* Ge (Fd-3m) doped with 0.781 at.% substitutional Mg (3.4×10²⁰ cm⁻³), neutral dopants arranged periodically, fixed undoped r2SCAN cell, without spin-orbit interaction, E$_c$ evaluated at L: LAK on r2SCAN geometries (remark: not checked against measurements) shift on doping of the lowest level into which the valence band edge splits -0.388 eV, spectral weight of the lowest level into which the valence band edge splits 18 %, shift on doping of the second-lowest level into which the valence band edge splits 0.154 eV, spectral weight of the second-lowest level into which the valence band edge splits 80 %
* pristine (101) facet of anatase TiO$_2$, surface Ti atom (bonded to 5 O, and to Cl of the adsorbate; 0.8 Å below the adsorbate-free surface's top heavy atom) beside intact adsorbed Cl2, θ = 0.86 nm⁻²: PBEsol ΔSCF on r2SCAN+rVV10 geometries (remark: its lab check passed, but had no case like this; less sure for a transition metal in a compound) core-level Ti 2p3/2 binding-energy shift (relative to the substrate's own line) -0.10 eV
* Si2CN4 in Aea2, Ru on Si's site: r2SCAN with HSE06 band edges (remark: less sure for a partly filled d or f shell; the carriers may be the host's own; a charge may not be stable; the host's gap may be too narrow) transition level above valence band (-1/-2) 4.49 eV, transition level below conduction band (-1/-2) 1.28 eV
* α-cristobalite SiO$_2$(101) surface with 4.9 single silanol groups per nm², band of the skeletal bend at C bonded to three C and Hf (mixed with the skeletal bend at CH bonded to two C and Hf; 2 modes per cell) at the reacting site after the step O-H* + Hf(MeCp)2Me(OMe) → O-Hf(MeCp)2Me* + MeOH, cell area 1.6 nm²: PBEsol (remark: not checked against measurements; the product may have lower forms) infrared intensity (per cell, field normal to the surface) 1.9 km/mol
* MoCl$_5$(ads) → MoCl$_4$(ads) + Cl(ads) on Mo$_3$Si(110) (Si termination, H precoverage 14.8 nm⁻²), surface cell area 1.35 nm²: harmonic transition-state theory on rev-vdW-DF2 (remark: this method missed its lab check on clean surfaces' barriers; the layer rearranges into a higher form than its reference, and a lower one may exist; a lower path, on which other bonds change too, may exist; any barrier to entering the layer is left out; may be too fast, as any rise to the separated fragments isn't counted) log10 of the reaction probability per collision from the gas (300 °C, if the layer doesn't block it) 0.0
* In on Hf's site near the interface of amorphous HfO2 on amorphous InGa3Zn2O8, 0.4 Å into the amorphous HfO2 from interface 1, at a site bonded to 6 O: HSE06 (remark: one site in one model; this method missed its lab check) isotropic O-17 hyperfine coupling of the atom with the most spin (charge state 0) -58.9 MHz
* a-InGaZnO$_4$ (low density, 4.75 g/cc), In atom (neighbours O at 2.09, 2.11, 2.14, 2.14 and 2.29 Å; nearest metal Ga at 3.08 Å; 3.05 Å from the defect) at an O vacancy with two H 3.0 Å away (charge +1; as H2; the missing O was bonded to 1 Ga and 2 Zn; the metals nearest to the vacant site are Ga at 1.8 Å, Zn at 2.6 Å, Zn at 2.8 Å, In at 3.1 Å and Ga at 3.7 Å): LAK on r2SCAN geometries (remark: a learned potential made the glass; the structure isn't a minimum in HSE06; this form is never the stable one in HSE06) net s spin on the atom (in its PAW sphere) -0.001 electrons, net p spin on the atom (in its PAW sphere) -0.003 electrons, net d spin on the atom (in its PAW sphere) 0.001 electrons
* wurtzite AlN in P63mc, Tc on Al's site, net spin 5 μB at charge -1 and 4 μB at charge -2: HSE06 + one-dimensional multiphonon theory (remark: such values missed their lab check badly, and real capture can be far faster) direct multiphonon capture cross-section at 300 K (electron capture at charge -1) 2.8e-17 cm², direct multiphonon capture cross-section at 150 K (electron capture at charge -1) 7.3e-18 cm², direct multiphonon capture cross-section at 450 K (electron capture at charge -1) 4.9e-17 cm², direct multiphonon capture coefficient at 300 K (electron capture at charge -1) 5.9e-10 cm³/s, activation energy of the capture cross-section near 300 K (electron capture at charge -1) 0.04 eV
* gaseous OsBr3, name: osmium tribromide: G0W0@ωB97X-D3(BJ)//ωB97X-D3(BJ) (remark: not checked against measurements) binding energy of occupied level 1 (counted from the highest, with levels of like energy grouped) 8.8 eV, binding energy of occupied level 2 (counted from the highest, with levels of like energy grouped) 9.0 eV, binding energy of occupied level 3 (counted from the highest, with levels of like energy grouped) 9.4 eV, binding energy of occupied level 4 (counted from the highest, with levels of like energy grouped) 9.9 eV, binding energy of occupied level 5 (counted from the highest, with levels of like energy grouped) 10.0 eV, binding energy of occupied level 6 (counted from the highest, with levels of like energy grouped) 10.6 eV
* Al(C$_2$H$_5$)$_3$ adsorbed on an aluminum-terminated Al$_3$Ta(110) slab precovered with 5.7 bromine atoms per nm², surface cell area 1.4 nm²: rev-vdW-DF2 (remark: this method missed its lab check on clean surfaces; an adsorbed state may be short-lived) adsorption energy (negative if bound) -1.23 eV
* an O vacancy with added N near the interface of amorphous SiO2 on amorphous InGaZnO4, 6.3 Å into the amorphous InGaZnO4 from interface 2: HSE06 (remark: one site in one model; the glass itself may hold the carrier; includes a wider rearrangement of the stack; an unsure charge correction; this method missed its lab check) transition level above valence band of amorphous InGaZnO4 (+3/+2) 2.28 eV
* uptake of one C$_2$H$_5$NO$_2$ molecule by [Mo(OH)$_4$(H$_2$O)$_2$](aq) to produce [Mo(C$_2$H$_4$NO$_2$)(OH)$_3$(H$_2$O)](aq) with loss of 2 H$_2$O, ligand, in any protonation state: glycinate: PBE0-D3(BJ)/SMD//B3LYP-D4 with 12 explicit outer waters (remark: not checked against measurements, and ωB97M-V/SMD's mean absolute error on binding constants is 2.5 log units) log10 of the equilibrium constant at 25 °C 5.1
* the third intermediate in the aqueous cleavage of the Si-Si bond of SiH2(OH)-SiH3 (a cluster model of silicon) by HF2⁻ with NH4⁺, 3 further explicit waters, etchant at 1 mol/L, its parts already together, associative path; at this point: with the bond broken and a new group on the center: B3LYP-D4/C-PCM Si-Si distance (bond to the leaving group) 4.494 Å
* Cu in Fm$\bar{3}$m, ordered alloy formed by replacing 1 out of every 16 Cu atoms with Mo, neutral Im-3m Cu$_{15}$Mo cell: RPBE mean lattice constant a (of the host's cell) 3.704 Å
* S on N's site with added H near the interface of Si3N4 on the polar faces of GaN, 3.9 Å from the Si$_3$N$_4$/Ga-face GaN(0001) interface (interface 1), on the GaN side: TASK (remark: one site in one model; the same calculation in HSE06 missed its lab check) transition level above valence band of GaN (+2/0) 2.18 eV
* Cu-Zn compound CuZn in Pm$\bar{3}$m, (110)-oriented surface, slab thickness 16.5 Å, 1×1 surface unit cell, geometry optimized, interplanar distance at the cut 2.06 Å, mixed Cu/Zn termination on both faces, Cu at depth 2.14 Å from the uppermost atom: r2SCAN outward displacement from the bulk site 0.04 Å, lateral displacement from the bulk site 0.00 Å, Bader charge -0.17 e, shortest Cu-Zn distance 2.529 Å